First-principles data

With LDA, we obtain for the (010) face of Hg2Zn3S4Se (space group Imm2, #44) (4.0 Å slab) a surface energy γ of 0.41 J/m².
Calculations on the (010) surface of CdSb (space group Pbca) (8.4 Å film) with MACE-MPA-0 (machine-learned potential) yield a surface energy γ of 0.33 J/m².
With GGA-PBE, we obtain for the (100) face of HfGeO4 (hafnium germanate) (space group I-4m2, #119) (5.7 Å slab) (remark: doubtful: it includes the strain energy of another functional's geometry) a surface energy γ of 0.80 J/m².
Calculations on the (100) face of ScAlO3 (scandium orthoaluminate) (space group C2/m, #12) (18.5 Å slab) with GGA-PBE (remark: doubtful: it includes the strain energy of another functional's geometry) yield a surface energy γ of 0.53 J/m².